Simulation summary

formula  space group  system  method  remark  result
L12 Pd3Sc  -  -  PBEsol+SOC  -  density of states within about 0.2 eV of the Fermi energy 0.662 states/eV per atom; average band velocity magnitude at E_F 3.611 10⁵ m/s
B2AsN  R3m  -  r2SCAN meta-GGA  -  density of states within about 0.2 eV of the Fermi energy 0.037 states/eV per atom
CGa2Mn6N  P4/mmm, No. 123  -  GGA-PBE  -  density of states within about 0.2 eV of the Fermi energy 0.751 states/eV per atom; spin polarisation near the Fermi level -36.03 %; Voigt–Reuss–Hill shear modulus 125.4 GPa; Hill-averaged Young's modulus 316.2 GPa; elastic modulus C11 445.0 GPa; elastic modulus C12 108.8 GPa
Ta3TiC4  Pm-3m  -  GGA-PBE  -  density of states within about 0.2 eV of the Fermi energy 0.304 states/eV per atom
ordered W0.75Mo0.25C  Amm2, No. 38  under uniaxial strain of +1.5% in the [100] direction  LAK  -  density of states within about 0.2 eV of the Fermi energy 0.138 states/eV per atom
Al6TaTi  P4/mmm, No. 123  +1% (001) biaxial strain  GGA-PBE  -  density of states within about 0.2 eV of the Fermi energy 0.299 states/eV per atom; strain energy per atom 2.738 meV atom⁻¹; average in-plane stress (σ_xx + σ_yy)/2 (tensile > 0) 2.785 GPa
PbSe2SiTe  -  2D form  LDA (VWN)  -  density of states within about 0.2 eV of the Fermi energy 0.384 states/eV per atom
Ta2TiSi6  C222  -  GGA-PBEsol  -  density of states within about 0.2 eV of the Fermi energy 0.235 states/eV per atom
ReS3TaTe  P3m1, No. 156  -  PBE+D3(BJ)  -  density of states within about 0.2 eV of the Fermi energy 0.618 states/eV per atom
NbTe2  -  sheet  revPBE  -  density of states within about 0.2 eV of the Fermi energy 1.042 states/eV per atom; mean in-plane stiffness (2D Young's modulus) 53.84 N/m
Ge2Si2Ti3W  Pm, No. 6  -3.6% (001) biaxial strain  GGA-PBEsol  doubtful: the average over energy may be far from the value at the Fermi level itself, and can even change the other way  density of states within about 0.2 eV of the Fermi energy 0.473 states/eV per atom
AuSn3  Pm-3m, No. 221  -  rSCAN  doubtful  density of states within about 0.2 eV of the Fermi energy 0.373 states/eV per atom
InPd2Sr2  C2/c, No. 15  +3% (100) biaxial strain  DFT-LDA  -  density of states within about 0.2 eV of the Fermi energy 0.465 states/eV per atom
CaO6Ru2Sr  P4/mmm, No. 123  external pressure of 8 GPa  PBEsol+D3(BJ)-ATM  doubtful  density of states within about 0.2 eV of the Fermi energy 0.498 states/eV per atom; max. atomic spin moment m_s 0.841 Bohr magnetons
PtGe2 (platinum digermanide)  Pnnm, No. 58  +3% shear, axes [010] and [100]  LAK  -  density of states within about 0.2 eV of the Fermi energy 0.339 states/eV per atom
ThCr2Si2-type As2BaPd2  -  -  revPBE  -  density of states within about 0.2 eV of the Fermi energy 0.426 states/eV per atom